Computed values

r2SCAN+rVV10 gives a gallium dangling bond back-bonded to three arsenic atoms near the interface of HfO2 with the (110) surface of GaAs (1.0 Å into the GaAs from interface 2, the lower (110) face of GaAs against HfO2, total charge 0, reaction: Ga• + NH3 → Ga-NH2 + H) (remark: one path at one site in one model; the released atom ends up bonded, not free; not checked against measurements) a reverse barrier of 0.94 eV.